formula & theory & remark & hopping rate per path in the easiest direction at 25 °C [s⁻¹] & hopping rate per path in the easiest direction at 100 °C [s⁻¹] & hopping rate per path in the easiest direction at 250 °C [s⁻¹] & hopping rate per path in the easiest direction at 400 °C [s⁻¹] \\
\hline
individual molybdenum atom adsorbed on the (110) surface of tungsten under an equibiaxial compressive strain of 1.5% & transition-state theory on PBEsol with r²SCAN+rVV10's prefactor & not checked against measurements & 0.063 & 32 & 40000 & 2.1e+06 \\
Cu self-adatom on Cu(111) with 25 at.% Cr in the outermost layer & transition-state theory on PBEsol & not checked against measurements; the added element's arrangement is assumed & 4e+07 & 3.6e+08 & 4.4e+09 & 1.8e+10 \\
isolated W adatom on one Re layer pseudomorphic with Ru(0001) & transition-state theory on PBEsol with r²SCAN+rVV10's prefactor & not checked against measurements; the added element's arrangement is assumed & 2300 & 150000 & 1.7e+07 & 2.4e+08 \\
single Ru atom adsorbed on Mo(100) & transition-state theory on r²SCAN+rVV10 with PBEsol's prefactor & this method missed its lab check on barriers; the program warned about an electronic state; the slab's magnetism may be an artefact & 6.6e-08 & 0.00054 & 16 & 4600 \\